Np in P4/nmm, +2.4% biaxial strain in the (001) plane by SevenNet-l3i5 (machine-learned potential) (remark: without LO-TO splitting) → top optical phonon 125 cm-1
tetragonal MoCo4Al5 in P4/mmm, tetragonal by MACE-MPA-0 (machine-learned potential) (remark: without LO-TO splitting) → top optical phonon 373 cm-1
monoclinic Hg2TlAlCl4 in Cm, monoclinic by r²SCAN (remark: without LO-TO splitting) → top optical phonon 499 cm-1
orthorhombic VCo2 in Immm, orthorhombic by GGA-PBEsol (remark: without LO-TO splitting) → top optical phonon 273 cm-1
Cd6Zn in R-3 by r²SCAN (remark: without LO-TO splitting) → top optical phonon 152 cm-1
orthorhombic Cd2MgSbBi in Cmc2_1, orthorhombic by GGA-PBEsol (remark: without LO-TO splitting) → top optical phonon 183 cm-1
NiGe2 in C2/m by PET-OMat-S (machine-learned potential) (remark: without LO-TO splitting) → top optical phonon 258 cm-1
trigonal Ga3Al3P4As2 in P3m1, trigonal by PET-OMAD-S (machine-learned potential) (remark: without LO-TO splitting) → top optical phonon 448 cm-1
monoclinic NiAgRu6 in P2/m, monoclinic by MACE-MPA-0 (machine-learned potential) (remark: without LO-TO splitting) → top optical phonon 202 cm-1
tetragonal Sc2GaAlN4 in I-4, tetragonal, -3% [110] uniaxial strain by r²SCAN (remark: without LO-TO splitting) → top optical phonon 670 cm-1
Sb3S4 in R-3m by r²SCAN+rVV10 (remark: without LO-TO splitting) → top optical phonon 251 cm-1
hexagonal W4AlGeC2 in P-6m2, hexagonal by PET-OMat-S (machine-learned potential) (remark: without LO-TO splitting) → top optical phonon 582 cm-1
hexagonal CsCuBr3 in P6_3/mmc, hexagonal by MACE-MPA-0 (machine-learned potential) (remark: without LO-TO splitting) → top optical phonon 146 cm-1
monoclinic AlCo2Cu5 in C2/m, monoclinic by EAM (force field) (remark: without LO-TO splitting) → top optical phonon 312 cm-1
tetragonal Ta5Fe4Co in P4/mmm, tetragonal by PET-OMat-S (machine-learned potential) (remark: without LO-TO splitting) → top optical phonon 190 cm-1
Rh3AgCu4 in P2/m by PET-OMat-S (machine-learned potential) (remark: without LO-TO splitting) → top optical phonon 260 cm-1
tetragonal SrFeSn2Ge in I4mm, tetragonal by GGA-PBEsol (remark: without LO-TO splitting) → top optical phonon 296 cm-1
HgPbTe2 in P63mc by GGA-PBEsol (remark: without LO-TO splitting) → top optical phonon 138 cm-1
tetragonal ZrNi4Au4 in I4/mmm, tetragonal by PET-OMat-S (machine-learned potential) (remark: without LO-TO splitting) → top optical phonon 202 cm-1
triclinic C12H4I4O2S4 in P-1, triclinic, P = 1.5 GPa by rVV10 (remark: without LO-TO splitting) → top optical phonon 3156 cm-1
Ta2Cr3Cu in R-3m by PET-OMat-S (machine-learned potential) (remark: without LO-TO splitting) → top optical phonon 354 cm-1
MnFe3Pt in I4mm by PET-OMat-S (machine-learned potential) (remark: without LO-TO splitting) → top optical phonon 270 cm-1
tetragonal V2ZrCo3 in P4/mmm, tetragonal by r²SCAN (remark: doubtful; without LO-TO splitting) → top optical phonon 293 cm-1
Sn4H6Cl10Si4 in P-1 by rVV10 (remark: without LO-TO splitting) → top optical phonon 1850 cm-1